Calculated properties

Within r2SCAN+rVV10, P42/mnm IrO2(100) on Pnma YScO3(100) is found to have a closest atomic contact across the interface of 1.95 Å and an interfacial dipole energy of 2.01 eV.

Within r2SCAN+rVV10, a cubic Au(111)/orthorhombic CaNb₂O₄(010) junction is found to have a closest atomic contact across the interface of 3.07 Å and an interfacial dipole energy of 2.93 eV.

an orthorhombic ScGe(111)/hexagonal BN(0001) junction was studied in r2SCAN+rVV10, where its closest atomic contact across the interface equals 3.57 Å and its interfacial dipole energy equals 0.394 eV.

a tetragonal TaO₂(100)/hexagonal BN(0001) junction was studied in r2SCAN+rVV10, where its closest atomic contact across the interface equals 3.01 Å and its interfacial dipole energy equals -0.00301 eV.

Within r2SCAN+rVV10, a cubic LaSb(100)/cubic BaSnO₃(100) junction is found to have a closest atomic contact across the interface of 2.38 Å and an interfacial dipole energy of -0.221 eV.

a cubic BaMoO₃(100)/cubic CaS(100) junction was studied in r2SCAN+rVV10, where its closest atomic contact across the interface equals 2.46 Å and its interfacial dipole energy equals -0.0599 eV.

a hexagonal Ti(0001)/cubic ZnS(111)A junction, lattice match 2 was studied in r2SCAN+rVV10, where its closest atomic contact across the interface equals 2.34 Å and its interfacial dipole energy equals 0.340 eV.

Within r2SCAN+rVV10, Fd-3m Si(111) on P63/mmc Al5C3N(0001) is found to have a closest atomic contact across the interface of 1.97 Å.